In the lab, CsCN (Pm-3m) shows a formation enthalpy of -0.39 eV/atom (298 K). With DFT (LDA), we obtain for CsCN (cesium cyanide) in #59 a formation energy from the elements of -0.24 eV per atom.
Calculations on CuZnGa2 in #63 with DFT (LDA) (remark: doubtful: it includes the strain energy of another functional's geometry) yield a formation energy from the elements of 0.00 eV per atom.
Calculations on HfMoCN in #156 with DFT (PBEsol) yield a formation energy from the elements of -0.53 eV per atom.
Calculations on MgCdHg2Se4 in P3m1 (P3m1 order with 30% unlike pairs) with SCAN+rVV10 (remark: doubtful: it includes the strain energy of another functional's geometry) yield a formation energy from the elements of -0.60 eV per atom.
With DFT (r2SCAN), we obtain for Ti4Ru5Al in P4/mmm a formation energy from the elements of -0.86 eV per atom.
With OFR2, we obtain for La3In4Ge2 in #12 (remark: doubtful: it includes the strain energy of another functional's geometry) a formation energy from the elements of -0.67 eV per atom.
With DFT (LDA), we obtain for MgMnTeO6 in #149 (remark: not the ground state) a formation energy from the elements of -1.99 eV per atom.
Calculations on Sn4Hg3PbSe2Te6 in #6 with PET-OMAD-S (machine-learned potential) yield a formation energy from the elements of -0.24 eV per atom.
Calculations on AgFeClBr3 in #1 with BLYP (remark: doubtful: it includes the strain energy of another functional's geometry) yield a formation energy from the elements of -0.76 eV per atom.
Calculations on ordered TaNiAl0.5In0.5 in #115 with RPA@r²SCAN yield a formation energy from the elements of -0.17 eV per atom.
Calculations on Hg2Li2SrP2 in #166 with DFT (r2SCAN) yield a formation energy from the elements of -0.47 eV per atom.
Calculations on AgCoCu2Al6 in P3m1 with WC (remark: doubtful: it includes the strain energy of another functional's geometry) yield a formation energy from the elements of -0.27 eV per atom.
With DFT (LDA), we obtain for MnPt2Co in #139 (remark: not the ground state; doubtful: it includes the strain energy of another functional's geometry) a formation energy from the elements of -0.07 eV per atom.
Calculations on NbSn2SSe5 in #156 with SCAN+rVV10 (remark: doubtful: it includes the strain energy of another functional's geometry) yield a formation energy from the elements of -0.52 eV per atom.
With MACE-MPA-0 (machine-learned potential), we obtain for YO2 in #225 a formation energy from the elements of -2.86 eV per atom.
Calculations on Bi2S2Te in #71 with DFT (r2SCAN) yield a formation energy from the elements of -0.30 eV per atom.